Simulation summary

formula & system & method & remark & initial-state Bader charge of O (no core hole) [e] & atoms-in-molecules (AIM) charge on O with the core vacancy present and its charge counted [e] \\
\hline
hydroxylated monoclinic HfO2(-111) surface (2.3 terminal OH/nm², 2.3 bridging OH/nm²) & surface O atom (bonded to Hf, and to Sn of the adsorbate; level with the adsorbate-free surface's top heavy atom) beside the adsorbed product of the step O-H* + O-Sn(NMe2)3* → (O)2Sn(NMe2)2* + HNMe2 (earlier: Sn(NMe2)4 binds at O-H and loses NMe2 as HNMe2), 0.76 nm⁻² coverage & r²SCAN on r²SCAN+rVV10 geometries & the product may have lower forms & -1.23 & -0.74 \\